Calculated properties

Compound, Symmetry, Method, Remark, Energy difference ΔE with respect to the P1 arrangement having 80% dissimilar-atom pairs [meV per atom]
NbPtS2TeSe, P1, PET-OMAD-S (machine-learned potential), doubtful: it includes the strain energy of another functional's geometry, 17.90